First-principles data

formula  case  functional  remark  adsorption energy for molecular (undissociated) adsorption, negative if favourable [eV]
pristine TiN(100)  trimethylindium adsorbed on a full inhibitor layer of aniline (bound by aniline → C6H6N* + ½ H2; 4.5 per nm²), less one molecule per cell,, 1.78 nm² cell  optB88-vdW//r2SCAN+rVV10  not checked against measurements  -1.06
bare (10-10) face of ruthenium  tetrakis(dimethylamido)hafnium adsorbed on a full inhibitor layer of (dimethylamino)trimethylsilane (bound by SiMe3(NMe2) → SiC5H14N* + ½ H2; 2.2 per nm²), 0.92 nm² cell  rev-vdW-DF2//r2SCAN+rVV10  not checked against measurements; crowded by its periodic images; its electronic state is in doubt; r2SCAN+rVV10's magnetism here may be an artefact; the inhibitors move aside, over an unknown barrier  -0.93